First-principles data

SrP2 [I4/mmm]; PET-OMAD-S (machine-learned potential); lowest zone-center optical phonon frequency (negative if imaginary) 175.3 cm^-1
tetragonal Sr2MgWO6, -1% biaxial strain in the (001) plane; DFT-r2SCAN; lowest zone-center optical phonon frequency (negative if imaginary) 65.48 cm^-1
NbSe2, sheet, -0.75% biaxial strain in its plane; DFT (LDA); lowest zone-center optical phonon frequency (negative if imaginary) 132.9 cm^-1
rhombohedral KInPI [No. 160]; PET-OMat-S (machine-learned potential); lowest zone-center optical phonon frequency (negative if imaginary) 16.79 cm^-1